Calculated properties

When the (100) surface of Rb2MnHgCl6 in Fm-3m (14.4 Å film) is calculated with r2SCAN+rVV10 (remark: not the ground state), the surface energy σ is 0.36 J/m².